Calculated properties

| compound | symmetry | method | remark | elastic constant C11 [GPa] | elastic constant C12 [GPa] | elastic constant C13 [GPa] | elastic constant C33 [GPa] | elastic constant C44 [GPa] |
|---|---|---|---|---|---|---|---|---|
| SrAgZn2Si2 | P-3m1 | PBEsol | doubtful: the cell is unstable against strain in DFT | 139.9 | 73.27 | 39.27 | 78.78 | 2.34 |
| Ga4NP2Bi | No. 160 | SevenNet-l3i5 (machine-learned potential) | doubtful: it relaxed to a cell whose proportions differ from the given one's by over 8% | 78.70 | 45.82 | 50.86 | 125.9 | -0.72 |